First-principles data

crystal & case & method & remark & net Bader charge of the reacting Si atom at the TS [e] \\
\hline
OH-terminated amorphous SiO$_2$ (4.1 OH nm⁻²) & reaction C4H7O2* + H2 → nPrCOOH + H* at a full inhibitor layer of butanoic acid (bound by nPrCOOH + OH* → C4H7O2* + H2O; 3.4 per nm²), slab cell with a surface area of 1.45 nm² & r²SCAN+rVV10 & one patch of a glass that a learned potential made; the saddle covers only part of the step; the slab has a lower form & 3.31 \\